Calculated properties

MACE-MPA-0 (machine-learned potential) gives IrO2 [P42/mnm] a C44 of 99.92 GPa and a Poisson's ratio (Hill) of 0.356.